Calculated properties

At the r²SCAN+rVV10 level, orthorhombic Y2InSi (Amm2) (remark: doubtful) shows a mean Fermi velocity of 3.708 10⁵ m/s.
According to HSE06, tetragonal NiPt2Co (P4/mmm) (remark: doubtful: the cell and its end members may not have kept one structure) has an energy of mixing from Ni3Co and Pt3Co in the Pm-3m structure of -83.83 meV/atom.